According to r²SCAN, the (100) surface plane of BeAg₂SnSe₄ in I4̄ (8.8 Å slab) has a nearest-neighbor distance averaged over all atoms of 2.357 Å, a vertical distance between the film's topmost and bottommost nuclei of 9.492 Å and a shortest interatomic distance d_min of 2.116 Å.
At the r²SCAN level, the (100) surface plane of Ag₂In₃ in P4/mbm (3.7 Å slab) shows a nearest-neighbor distance averaged over all atoms of 2.852 Å, a vertical distance between the film's topmost and bottommost nuclei of 2.105 Å and a shortest interatomic distance d_min of 2.800 Å.
According to r²SCAN, the (101) surface plane of ordered Ti₂Ge₀.₅Si₀.₅ in P4/mcc (9.6 Å slab) has a nearest-neighbor distance averaged over all atoms of 2.581 Å, a vertical distance between the film's topmost and bottommost nuclei of 8.279 Å and a shortest interatomic distance d_min of 2.507 Å.
At the r²SCAN level, the (001) surface plane of Ba₂SnBi₂ in Immm (5.1 Å slab) shows a nearest-neighbor distance averaged over all atoms of 3.377 Å, a vertical distance between the film's topmost and bottommost nuclei of 4.016 Å and a shortest interatomic distance d_min of 3.252 Å.
At the PBEsol level, a thin (010)-oriented layer of CrPt₅ (~12 Å thick, outermost Pt replaced by Au) shows a nearest-neighbor distance averaged over all atoms of 2.702 Å, a vertical distance between the top and bottom atoms of 9.908 Å and a distance from a substituent to the closest unsubstituted atom of the slab of 2.785 Å.
At the HSE06+D3 level, a sheet of ZrTeS4 in P2/m (3 layers) shows a nearest-neighbor distance averaged over all atoms of 2.575 Å, a vertical distance between the top and bottom atoms of 14.99 Å and an average layer spacing d_avg of 6.031 Å.
At the r²SCAN level, the (001) surface plane of CaNi₄Si₂ in P4₂/mnm (5.4 Å slab) shows a nearest-neighbor distance averaged over all atoms of 2.345 Å, a vertical distance between the film's topmost and bottommost nuclei of 4.328 Å and a shortest interatomic distance d_min of 2.245 Å.
At the HSE06 level, the (001) surface plane of ordered PbS₀.₇₅Se₀.₂₅ in P2₁/m (11.9 Å slab) shows a nearest-neighbor distance averaged over all atoms of 2.734 Å, a vertical distance between the film's topmost and bottommost nuclei of 9.003 Å and a shortest interatomic distance d_min of 2.698 Å.